Zn2PdTa (P4/mmm), (1 1 0) surface plane, 8.1 Å film by hybrid DFT (HSE06) -> work function 4.42 eV
Al3Zr5 (I4/mcm), (1 0 1) surface plane, 12.0 Å film by DFT (PBEsol) -> work function 3.81 eV [experimental value: Al3Zr5 (phase not stated): work function 3 eV (1550 K, approximate)]
In3NiCa3Ge2 (P-62m), (10-10) surface plane, 18.9 Å film by DFT-LDA (remark: doubtful: it includes the strain energy of another functional's geometry) -> specific surface energy 1.09 J/m^2
Al3GaP3As (Cm) by DD-RSH-CAM -> computed maximum bandgap in the neighbourhood of the Fermi energy 2.291 eV, computed HOMO-LUMO gap 2.291 eV
Al4Ir5W (P4/mmm), (1 1 0) surface plane, 6.2 Å film by DFT (r2SCAN) -> N(E) within ~0.2 eV of EF 0.591 states/eV per atom
Zn4ZrHf (Immm) by DFT (PBEsol) -> N(E) within ~0.2 eV of EF 0.699 states/eV per atom, G_VRH 71.41 GPa, aggregate Young's modulus Y (VRH) 178.7 GPa, Poisson's ratio (Voigt–Reuss–Hill average) 0.251, polycrystalline longitudinal sound velocity 4.896 km/s, vt (polycrystal) 2.822 km/s
Al4P3As (P3m1), (11-20) surface plane, 5.8 Å film by DFT (r2SCAN) -> specific surface energy 0.96 J/m^2
Co7Ti4Ge6 (Im-3m), cobalt-site arsenic (As_Co) (6-fold site), 1 in 14 by MVS (remark: doubtful) -> total spin moment per cell 14.64 Bohr magnetons
Au5La4Ca (P4/mmm) by DFT (PBEsol) -> K0 66 GPa
Ir4Y2GeSi3 (P-4m2), neutral iridium-site vacancy (V_Ir) (site 1 of 3), 30-atom cell, from the pure elements by DFT (PBEsol) -> energy of formation 2.50 eV
ZnIr5Mg2B2 (P4/mbm), neutral boron-site vacancy (V_B), 40-atom cell, from the pure elements by DFT (PBEsol) -> energy of formation 2.41 eV
AgLaSeTe (P21/c), tellurium-site sulfur (S_Te), 1 in 8 by DFT (r2SCAN) -> computed maximum bandgap in the neighbourhood of the Fermi energy 1.059 eV, computed HOMO-LUMO gap 1.059 eV
NiCo3SiGe (Pmn21), (1 0 0) surface plane, 7.4 Å film by SOGGA -> work function 4.89 eV
In4AgZr5 (P4/mmm), (1 1 0) surface plane, 8.8 Å film by optB88-vdW -> N(E) within ~0.2 eV of EF 1.103 states/eV per atom
PtHfSi (P21/m) by PET-OMat-S (machine-learned potential) -> ΔEf -1.09 eV atom⁻¹
Mo5Nb4Ti (P4/mmm), (1 1 0) surface plane, 4.5 Å film by DFT (PBEsol) -> work function 4.51 eV